Computed values

Crystal	Case	Functional	Remark	Binding energy (positive if bound) relative to interstitial H 4.9 Å into the amorphous In2O3 (Fermi level at the VBM of amorphous In2O3) [eV]	Binding energy (positive if bound) relative to interstitial H 4.9 Å into the amorphous In2O3 (Fermi level at mid-gap of amorphous In2O3) [eV]	Binding energy (positive if bound) relative to interstitial H 4.9 Å into the amorphous In2O3 (Fermi level at the CBM of amorphous In2O3) [eV]
C_O-H complex near the a-HfO₂/a-In₂O₃ interface	6.4 Å into the a-In₂O₃ from interface 1	DFT (r2SCAN)	one site in one model; includes a wider rearrangement of the stack; an unsure charge correction; its depth differs with its charge; not checked against measurements	-0.28	-0.28	-0.28